First-principles data

r²SCAN gives CaZnSn (P6₃/mmc) a calculated bandgap energy of 0.00 eV.
r²SCAN+rVV10 gives KIO₄ (I4₁/a) a ΔHf of -0.81 eV per atom. As measured, it has a formation enthalpy of -467.2 kJ/mol (298 K).
r²SCAN gives CaIn₂P₂ (P6₃/mmc) a ΔHf of -0.78 eV per atom.
r²SCAN+rVV10 gives MnAlF₅ (Cmcm) a maximum on-site magnetic moment of 4.15 μB, a magnetization of 0.00 T and a ferromagnetic stabilization energy relative to the lowest competing magnetic order of -4 meV per magnetic atom. When MnAlF5 (phase not stated) is measured, the ordered moment is 4.05 μB (for Mn, 1.2 K).
r²SCAN predicts that AuTiF₆ (Cmmm) has a ΔHf of -2.57 eV per atom.
r²SCAN predicts that CaW₂O₇ (Cmc2₁) has a calculated minimum direct energy gap of 1.82 eV.
r²SCAN+U gives NaGdTiGeO6 (P-1) a net spin moment of 0.00 μB/atom.
r²SCAN predicts that BaMn₃O₆ (C2/m) has a maximum on-site magnetic moment of 3.17 μB, a magnetization of 0.39 T, a Fermi-level spin polarization magnitude of 34 % and a ferromagnetic stabilization energy relative to the lowest competing magnetic order of -21 meV per magnetic atom.